| Crystal | Space group | Functional | Result |
|---|---|---|---|
| SrAg | Pnma | r2SCAN meta-GGA | average QTAIM charge of Sr 1.29 e; average QTAIM charge of Ag -1.29 e |
| filled skutterudite BaFe₄P₁₂ | - | r2SCAN meta-GGA | volume 14.4 Å^3/atom |
| perovskite SrPuO₃ | - | r2SCAN+U | electron occupation of the 6d subshell per plutonium atom 1.5; VBM-referenced center of mass of the occupied Pu 6d partial DOS -3.76 eV; electron occupation of the 5f subshell per plutonium atom 4.8; VBM-referenced center of mass of the occupied Pu 5f partial DOS -1.55 eV; electron occupation of the 2p subshell per oxygen atom 4.9; VBM-referenced center of mass of the occupied O 2p partial DOS -2.97 eV |
| Ca₂PuO₅ | C2/c | r2SCAN shifted to the HSE06 gap | real part of the refractive index for E ∥ c at 589 nm 1.94; refractive index n at 589 nm for polarisation normal to (100) 2.06; index of refraction for b-polarized light (589 nm) 2.07 |
| Cu₃In₃SiSe₈ | P-4 | r2SCAN+rVV10 | average QTAIM charge of Cu 0.41 e; average QTAIM charge of In 1.11 e; average QTAIM charge of Si 2.13 e; average QTAIM charge of Se -0.84 e |
| Hf₂MoZn₂ | Cmmm | r2SCAN meta-GGA | average interband ε₂ between 800 and 2500 nm 29 |
| Mn₃CrS₆ | R-3 | r2SCAN meta-GGA | incompressibility 62 GPa |
| Ni₂CrV₃(PO₄)₆ | P1 | r2SCAN+U | average Bader volume of Ni 10.3 Å^3; average Bader volume of Cr 7.5 Å^3; average Bader volume of V 7.1 Å^3; average Bader volume of P 2.8 Å^3; average Bader volume of O 14.7 Å^3 |
| WMo₃Te₄Se₄ | P3m1 | r2SCAN+rVV10 | incompressibility 45 GPa |
| Ta₂RhAu | I4/mmm | r2SCAN meta-GGA | average Bader volume of Ta 14.2 Å^3; average Bader volume of Rh 17.2 Å^3; average Bader volume of Au 19.4 Å^3 |
| C14H6N2O4 | P-1 | r2SCAN+rVV10 shifted to the HSE06 gap | long-wavelength refractive index 2.04; high-frequency dielectric constant 4.17; n(589 nm) 2.29; birefringence in the long-wavelength limit 0.734; birefringence Δn at 589 nm 1.110; threshold energy for direct absorption of 1 per micrometer 2.49 eV |
| Ru₄IrGa₅ | P4/mmm | r2SCAN meta-GGA | ρλ along the worst axis 11.5 ×10⁻¹⁶ Ω m²; transport spin polarisation 0.0 % |